Simulation summary

| Compound | Space group | System | Method | Remark | Result |
|---|---|---|---|---|---|
| FeLiMgO3 | Imm2, orthorhombic | under uniaxial strain of +0.75% in the [001] direction | PBEsol+DMFT | - | largest lasting moment of a d shell in the paramagnet 4.703 μB; largest instantaneous moment of a d shell 4.729 μB |
| C11b NbSi2 | - | [100]–[001] shear strain: +4.5% | PBEsol+DMFT | - | largest lasting moment of a d shell in the paramagnet 0.065 μB; largest instantaneous moment of a d shell 1.721 μB; mass enhancement of the quasiparticles 1.065 |
| Ge2NiZr6 | P-62m, hexagonal | - | PBEsol+DMFT | - | largest lasting moment of a d shell in the paramagnet 0.047 μB; largest instantaneous moment of a d shell 1.073 μB; mass enhancement of the quasiparticles 1.017 |
| V6O | P-31m | - | PBEsol+DMFT | - | largest lasting moment of a d shell in the paramagnet 0.334 μB; largest instantaneous moment of a d shell 1.937 μB; mass enhancement of the quasiparticles 1.416 |
| MnS2 | Fd-3m, cubic | in the TiS2 lattice | PBEsol+DMFT | - | largest lasting moment of a d shell in the paramagnet 3.054 μB; largest instantaneous moment of a d shell 3.301 μB |
| Co3Pd5 | P2/m | - | PBEsol+DMFT | not the ground state | largest lasting moment of a d shell in the paramagnet 1.858 μB; largest instantaneous moment of a d shell 1.989 μB |
| TaMoW2Co8 | P3m1 | - | PBEsol+DMFT | - | largest lasting moment of a d shell in the paramagnet 0.326 μB; largest instantaneous moment of a d shell 1.770 μB; mass enhancement of the quasiparticles 1.393 |
| LaY2Co4In2 | C2/m | - | PBEsol+DMFT | - | largest lasting moment of a d shell in the paramagnet 0.465 μB; largest instantaneous moment of a d shell 1.516 μB; mass enhancement of the quasiparticles 1.609 |
| Mo4Nb3W | P4/mmm, tetragonal | - | PBEsol+DMFT | - | largest lasting moment of a d shell in the paramagnet 0.074 μB; largest instantaneous moment of a d shell 1.750 μB; mass enhancement of the quasiparticles 1.083 |
| FeMg6Ge2 | P-62m | -1.5% biaxial strain in the (11-20) plane | PBEsol+DMFT | - | largest lasting moment of a d shell in the paramagnet 1.372 μB; largest instantaneous moment of a d shell 1.947 μB; mass enhancement of the quasiparticles 3.224 |
| CrTe4V2 | C2/m, monoclinic | - | PBEsol+DMFT | - | largest lasting moment of a d shell in the paramagnet 3.369 μB; largest instantaneous moment of a d shell 3.608 μB |
| Fe3Co | Immm | +1.5% biaxial strain in the (010) plane | PBEsol+DMFT | - | largest lasting moment of a d shell in the paramagnet 2.195 μB; largest instantaneous moment of a d shell 2.566 μB |